{"compound": "MnMgTeO₆", "space_group": "P312, #149", "method": "r2SCAN+U", "magnetization M [μ_B/atom]": 0.00}
{"compound": "Cs2AgPdO4", "space_group": "Amm2", "method": "r²SCAN", "magnetization M [μ_B/atom]": 0.12}
{"compound": "Ir₄VMg₃", "space_group": "P4/mmm, #123", "method": "r²SCAN", "magnetization M [μ_B/atom]": 0.00}
{"compound": "Y4GaSi3", "space_group": "Pmm2", "method": "r²SCAN", "magnetization M [μ_B/atom]": 0.01}